Computed values

We ran optPBE-vdW on Sc<sub>8</sub>Pt<sub>4</sub>Cu<sub>2</sub>ZnCd [P2/m] (remark: doubtful: it includes the strain energy of another functional's geometry) and found that its mixing energy relative to Sc<sub>4</sub>Pt<sub>2</sub>CuZn and Sc<sub>4</sub>Pt<sub>2</sub>CuCd in the R-3m structure is 1.088 meV atom⁻¹.